trigonal InAl$_{3}$N$_{4}$ (P3m1, no. 156), Si on the Al site (Si$_\text{Al}$) (site 1 of 3), substitution level 1/12 / GGA-PBEsol / length of lattice vector a 3.186 Å / c-axis lattice parameter 10.54 Å / average nearest-neighbor distance at the 4-coordinate dopant site 1.802 Å / ΔV$_{atom}$/V$_{atom}$ -0.524 %
orthorhombic Fe$_{2}$PtNi (Pmmm, no. 47) / GGA-PBEsol / magnetic moment per atom 1.62 μB/atom
CuAl5 (Cmmm), Li substituting for Cu, 1 in 6 / GGA-PBEsol / length of lattice vector a 3.930 Å / unit-cell parameter b 11.71 Å / c-axis lattice parameter 4.005 Å / average nearest-neighbor distance at the 12-coordinate dopant site 2.789 Å / ΔV$_{atom}$/V$_{atom}$ 0.870 %
Mg2ZnO3 (P-3m1) / GGA-PBEsol / length of lattice vector a 2.999 Å / c-axis lattice parameter 7.311 Å / volumetric mass density 4.725 g cm⁻³ / ⟨d$_{NN}$⟩ 2.109 Å / minimum atomic pair distance r$_{min}$ 2.100 Å
orthorhombic lithium metagermanate (Li$_{2}$GeO$_{3}$) (Cmc2$_{1}$, no. 36), (100)-oriented surface, film thickness 9.6 Å / RPBE / ionization potential (IP) 6.04 eV
(10-10)-oriented 3R-copper indium oxide surface, film thickness 3.8 Å / GGA-PBEsol / work function 5.06 eV
orthorhombic SiGeO$_{4}$ (Cmmm, no. 65), biaxially strained by -2.25% in the (001) plane (tetragonal {001}) / GGA-PBEsol / computed largest gap near E$_{F}$ 3.373 eV / computed highest occupied to lowest unoccupied eigenvalue gap 3.373 eV
monoclinic BaSrCd$_{4}$P$_{4}$ (C2/m, no. 12) / PBE0 / computed largest gap near E$_{F}$ 2.087 eV / computed highest occupied to lowest unoccupied eigenvalue gap 2.087 eV
(001)-oriented B1 lead(II) sulfide surface, film thickness 17.7 Å / WC / conduction band minimum below the vacuum level 3.39 eV; vs lab value: PbS (Fm-3m): electron affinity = 4.6 eV (300 K)
MgSiO3, (100) film, about 12 Å thick (on the ordered crystal's own axes), with Se for the outermost O / HSEsol / computed minimum direct band gap 1.804 eV
TiSi (Cmmm), (100) surface, 7.2 Å film / LDA (remark: doubtful) / density of states within about 0.2 eV of the Fermi energy 0.692 states/eV per atom
monoclinic LuMg4RbSb4 (No. 10) / GGA-PBEsol / volume per atom 28.8 Å³/atom
chalcopyrite copper aluminum disulfide (I-42d, no. 122), neutral antisite Cu on the Al sublattice (Cu$_\text{Al}$), 32-atom simulation cell / r²SCAN (remark: doubtful: the moment doesn't fit the electron count, so bands are partly filled on this k-mesh) / total magnetization of the cell 0.585 μB / maximum site-projected spin moment 0.068 μB
trigonal GaAl$_{2}$PAs$_{2}$ (P3m1, no. 156), +1.5% biaxial strain in the (0001) plane, indexed on the ordered cell / r²SCAN / computed largest gap near E$_{F}$ 1.268 eV / computed highest occupied to lowest unoccupied eigenvalue gap 1.268 eV
rhombohedral indium (In) (R-3m, no. 166), (0001)-oriented surface, film thickness 9.8 Å / GGA-PBE / specific surface energy 0.34 J/m²; vs lab value: In (phase not stated): mean surface energy = 0.674 J/m² (high temperature, printed temperature unit doubtful)
Pd4GeSi3 (Pm) / PET-OMat-S (machine-learned potential) / formation enthalpy -0.50 eV/atom
WAlN2 (P3m1), (11-20) surface, 9.0 Å film / optB86b-vdW / computed band gap 0.00 eV
cubic Sr$_{4}$SeS$_{3}$ (Pm-3m, no. 221) / LDA / B$_{0}$ 56 GPa
wurtzite MgTe (P63mc), neutral Te vacancy, 36-atom cell, Te-rich / AM05 (remark: doubtful: it includes the strain energy of another functional's geometry) / formation energy 3.41 eV
orthorhombic Sb$_{2}$SSeI$_{2}$ (Pmn2$_{1}$, no. 31), neutral H interstitial (H$_\text{i}$), 24-atom simulation cell / PBE+D3(BJ) / total magnetization of the cell 0.989 μB / maximum site-projected spin moment 0.252 μB
Ge3N4 (P31c), S substituting for N (site 3 of 4), 1 in 16 / r²SCAN / length of lattice vector a 8.451 Å / c-axis lattice parameter 5.976 Å / average nearest-neighbor distance at the 3-coordinate dopant site 2.229 Å / ΔV$_{atom}$/V$_{atom}$ 6.159 %
tetragonal lithium nitride hydride (Li$_{4}$NH) (I4$_{1}$/a, no. 88), (001)-oriented surface, film thickness 4.9 Å / r²SCAN / computed band gap 1.42 eV
PbF2, (001) film, about 8 Å thick, with Sr for the outermost Pb / GLLB-SC / computed band gap 7.76 eV
monoclinic TaNbP$_{4}$ (Cm, no. 8), neutral N interstitial (N$_\text{i}$), 36-atom simulation cell, with respect to the elemental phases / GGA-PBE (remark: doubtful: it includes the strain energy of another functional's geometry) / formation energy 2.43 eV